Calculations on Br6 Ca1 Li2 Mg1 (space group R3, no. 146) with PBEsol+D3(BJ) (remark: doubtful: it includes the strain energy of another functional's geometry) yield a formation energy of -1.9 eV/atom. Calculations on NaLiTi2Ir2Sn2 (space group P-4m2) with GGA-PBEsol yield an onset of strong absorption (10 per μm) of 1.518 eV, a reflectance at 589 nm of 61.78 %, a refractive index at 589 nm of 4.933, an extinction coefficient at 589 nm of 4.052, a refractive index at 193 nm of 1.659 and an extinction coefficient at 193 nm of 2.287. With PET-MAD-S 1.6 (machine-learned potential), we obtain for the (100) Cu1 Nb1 Pt1 Rh1 surface (space group I-4m2, no. 119) (slab thickness = 5.9 Å) a surface energy of 2.6 J/m2. With GGA-PBEsol, we obtain for the point defect La_Ca[0] in Ca1 Fe2 La1 O6 (space group R32, no. 155) (calculated in a cell of 40 atoms) a density of states within about 0.4 eV of the Fermi level of 0.441 states/eV per atom, a spin polarisation near the Fermi level of -59.75 %, a net spin moment of the cell of 24.8 μB and a largest spin moment on one atom of 2.569 μB.